{"formula": "In₂GaN₃", "sg": "P3̄m1", "case": "+1% (0001) biaxial strain", "xc": "MACE-MPA-0 (machine-learned potential)", "volume [Å³/atom]": 12.0}
{"formula": "MgHgS2", "sg": "P-4m2", "case": "-2% biaxial strain in the (001) plane", "xc": "GW (G0W0 from PBE)", "calculated smallest direct gap [eV]": 1.975}
{"formula": "RuNbCN", "sg": "R3m", "xc": "DFT (r2SCAN)", "bulk modulus [GPa]": 264}
{"formula": "beta-lithium aluminide", "sg": "Fd3̄m", "case": "+3% [111] uniaxial strain", "xc": "PW91", "remark": "doubtful", "Drude plasma energy (in the basal plane) [eV]": 2.803}